Calculations on an O atom (bonded to 1 In, 1 Ga and 2 Zn; 3.33 Å from the defect) at interstitial H (charge -1; as a hydroxyl; nearest metals Ga at 2.6 Å, Ga at 2.7 Å, Zn at 2.8 Å, In at 2.9 Å and In at 3.0 Å) in underdense amorphous InGaZnO4 of density 5.53 g/cm³ with HSE06 on r2SCAN geometries (remark: such values missed their lab check; a learned potential made the glass; metals trap two of the electrons, and in HSE06 such forms are almost never as stable as charge +1; includes a lasting rearrangement of the glass; the sign means little, as η is near 1) yield a nuclear quadrupole coupling constant C_Q of ¹⁷O of 2.49 MHz.